## ordered Ge0.5Si0.5O2 [C222_1, orthorhombic], (110) facet, 5.1 Å slab
optB88-vdW results
remark: doubtful: it includes the strain energy of another functional's geometry
surface energy: 0.7 J/m^2

## zinc-blende AlAs, (110) facet, 10.0 Å slab
r²SCAN+D3(BJ) results
remark: doubtful: it includes the strain energy of another functional's geometry
surface energy: 1.0 J/m^2

## MnFe2 [P-3m1], (10-10) surface, 10.2 Å film
MEAM (force field) results
surface energy: 2.1 J/m^2

## Cd3SSeTe [Imm2, orthorhombic], (010) facet, 8.8 Å slab
DFT (PBE) results
surface energy: 0.2 J/m^2

## Al2NP [R3m, rhombohedral], (11-20) facet, 3.5 Å slab
PBE+D3(BJ) results
remark: doubtful: it includes the strain energy of another functional's geometry
surface energy: 0.7 J/m^2

## rock-salt MgS [Fm-3m, cubic], (001) facet, 15.5 Å slab
r2SCAN meta-GGA results
surface energy: 0.5 J/m^2

## cotunnite-type SrH2 [Pnma, orthorhombic], (001) facet, 7.2 Å slab
DFT (PBEsol) results
surface energy: 0.6 J/m^2

## Au2S3 [Fdd2], (010) surface, 3.5 Å film
PBE+D4 results
remark: doubtful: it includes the strain energy of another functional's geometry
surface energy: 0.4 J/m^2

## In2GaAs3 [Imm2], (100) surface, 6.3 Å film
DFT (PBEsol) results
surface energy: 0.6 J/m^2

## AgCuAl2 [Cm, monoclinic], (010) facet, 4.4 Å slab
DFT (PBE) results
surface energy: 0.9 J/m^2

## FeB-type HfSi [Pnma, orthorhombic], (001) facet, 5.2 Å slab
DFT (PBE) results
surface energy: 2.3 J/m^2

## GeSnPCl [R3m], (11-20) surface, 3.9 Å film
PET-OMAD-S (machine-learned potential) results
surface energy: 0.3 J/m^2